Computed values

aqueous-phase [VO(C2H5NO2)(OH)2(H2O)2]+, distorted octahedral, singlet, ligand bound by 1 carboxyl O, protonated at amine N; ligand, in any protonation state: glycinate / B3LYP-D4/C-PCM with no outer waters / V-O(carboxy) bond length: 2.000 Å / V–O bond length for the oxo ligand: 1.568 Å / shortest vanadium–hydroxide bond length: 1.787 Å / V–OH bond length (max): 1.807 Å / distance from V to the nearest coordinated water oxygen: 2.200 Å / maximum V–O distance to coordinated water: 2.350 Å